DFT results

Q: What does LDA give for a sheet of NbMoS2Se2 (C2/m) (2 layers)?
A: The work function is 6.04 eV.

Q: What does HSE06 give for the neutral carbon interstitial in Fe$_{4}$LaSr$_{3}$O$_{12}$ (Im$\bar{3}$m) (40-site supercell)?
A: The density of states within about 0.4 eV of the Fermi level is 0.067 states/eV per atom, the spin polarisation near the Fermi level is 99.98 % and the largest spin moment on one atom is 3.994 μB.

Task: estimate the HSE06 result for the (110) facet of Pd$_{2}$TiSc (P4/mmm) (thickness t = 6.7 Å) (remark: doubtful: it includes the strain energy of another functional's geometry).
Answer: surface energy 1.30 J/m2

Q: What does HISS give for Sn$_{2}$RhNiLa (P4/nmm)?
A: The density of states within about 0.4 eV of the Fermi level is 0.352 states/eV per atom.

Task: estimate the HSEsol result for Y3Mn4Sn4 (Immm).
Answer: net moment 1.50 μB/atom

Task: estimate the r²SCAN result for a substitutional aluminum impurity at the palladium site in PdFr$_{2}$F$_{4}$ (P4/mmm) (sublattice concentration 1/4).
Answer: net spin moment of the cell 1 μB and largest spin moment on one atom 0.395 μB

Task: estimate the PBEsol result for the (100) facet of AgTbTe$_{2}$ (P$\bar{4}$2$_{1}$m) (thickness t = 6.9 Å) (remark: not the ground state; doubtful).
Answer: calculated band gap 0.18 eV

Q: What does mTASK give for the neutral tin vacancy in MnB$_{2}$SnO$_{6}$ (R$\bar{3}$) (40-site supercell)?
A: The net spin moment of the cell is 16 μB and the largest spin moment on one atom is 4.249 μB.

Q: What does PBEsol give for the (110) facet of NiPt$_{2}$CoFe$_{4}$ (P4mm) (thickness t = 3.8 Å)?
A: The net moment is 1.90 μB/atom.

Q: What does r²SCAN give for neutral antisite gold on the zinc sublattice in ZnAu$_{3}$Ba$_{4}$ (Pmm2) (32-site supercell)?
A: The density of states within about 0.4 eV of the Fermi level is 0.739 states/eV per atom.

Q: What does PBEsol give for Bi substituting for Sn (site 3 of 3) in Sn4S4Se3Te (Cm) (1 in 8)?
A: The density of states within about 0.4 eV of the Fermi level is 0.361 states/eV per atom.

Q: What does r²SCAN give for Co2PtNiAl4 (R-3m)?
A: The density of states within about 0.4 eV of the Fermi level is 0.230 states/eV per atom, the spin polarisation near the Fermi level is 34.22 % and the largest spin moment on one atom is 1.214 μB.

Task: estimate the PBEsol result for BiAu$_{3}$Pd$_{12}$ (P4/mmm).
Answer: density of states within about 0.4 eV of the Fermi level 1.113 states/eV per atom

Q: What does MS-PBEl give for the (110) facet of Au$_{3}$TiMg$_{2}$ (P4/mmm) (thickness t = 8.9 Å)?
A: The net moment is 0.21 μB/atom.

Q: What does r²SCAN give for the (100) surface of Ta2Si (I4/mcm) (6.1 Å film)?
A: The density of states within about 0.2 eV of the Fermi level is 1.343 states/eV per atom.

Q: What does r²SCAN+D3(BJ)+SOC give for the (010) facet of PdPtLa$_{2}$Mg$_{4}$ (Amm2) (thickness t = 6.4 Å)?
A: The density of states within about 0.2 eV of the Fermi level is 0.646 states/eV per atom.

Task: estimate the PBEsol result for the (100) surface of Au2Zn3 (Fdd2) (4.6 Å film).
Answer: work function 4.67 eV

Q: What does vdW-DF2 give for the (11$\bar{2}$0) facet of PtLaSbO$_{6}$ (P312) (thickness t = 10.5 Å)?
A: The ionization energy is 6.32 eV.

Q: What does rVV10 give for the neutral tellurium vacancy (site 4 of 5) in Ge$_{2}$Sb$_{4}$S$_{3}$Te$_{5}$ (Cm) (42-atom host supercell, chemical potentials taken from the elemental phases)?
A: The defect formation energy is 1.28 eV.

Q: What does PBEsol give for a substitutional arsenic impurity at the selenium site in SnPb$_{2}$S$_{2}$Se (P$\bar{3}$m1) (sublattice concentration 1/4) (remark: doubtful)?
A: The substitution energy is 1.35 eV.

Task: estimate the N12 result for Zn3CoTe4O12 (P-1).
Answer: calculated band gap 0.45 eV

Q: What does TM give for InCuCa (P$\bar{6}$2m) (remark: doubtful: it includes the strain energy of another functional's geometry)?
A: The energy of formation is -0.25 eV/atom.

Task: estimate the HSE06 result for ZnPtBa (P6$_{3}$/mmc) (remark: doubtful: it includes the strain energy of another functional's geometry).
Answer: energy of formation -0.72 eV/atom

Task: estimate the r²SCAN result for the (001) facet of LiO$_{2}$ (Pbca) (thickness t = 11.0 Å).
Answer: surface energy 0.41 J/m2

Task: estimate the OFR2 result for a substitutional ruthenium impurity at the silicon site (site 1 of 3) in HP2-SiS$_{2}$ (sublattice concentration 1/12) (remark: doubtful: it includes the strain energy of another functional's geometry).
Answer: substitution energy 2.46 eV

Q: What does SevenNet-l3i5 (machine-learned potential) give for the (110) facet of Ni$_{3}$Co$_{2}$ (I4/mmm) (thickness t = 6.9 Å)?
A: The surface energy is 2.56 J/m2.

Task: estimate the PET-OMat-S (machine-learned potential) result for the neutral selenium vacancy in a sheet of ordered GaTe$_{0.5}$Se$_{0.5}$ (32-atom host supercell, chemical potentials taken from the elemental phases).
Answer: defect formation energy 2.56 eV

Q: What does r²SCAN+D3(BJ)+SOC give for a substitutional cesium impurity at the potassium site in PtK$_{2}$ (Fm$\bar{3}$m) (sublattice concentration 1/16)?
A: The substitution energy is -0.09 eV.

Q: What does HISS give for a (010) film of GdSi (about 8 Å thick, with titanium in place of the outermost gadolinium)?
A: The net moment is 2.24 μB/atom.

As measured, CdO (Fm-3m) has a mean surface energy of 0.5 J/m² (rough surface enthalpy from heat of dissolution of powder, heat of solution calorimetry).
Q: What does r²SCAN give for the (0001) facet of CdO (P6$_{3}$/mmc) (thickness t = 4.7 Å)?
A: The surface energy is 0.64 J/m2.

Task: estimate the SOGGA result for Zr substituting for Hf (13-fold site) in Hf4Pd (I4/mmm) (1 in 20).
Answer: density of states within about 0.4 eV of the Fermi level 1.005 states/eV per atom

Q: What does HSE06 give for the (11$\bar{2}$0) facet of ordered Mg$_{1.5}$Zn$_{1.5}$La (R3m) (thickness t = 12.5 Å)?
A: The work function is 3.44 eV.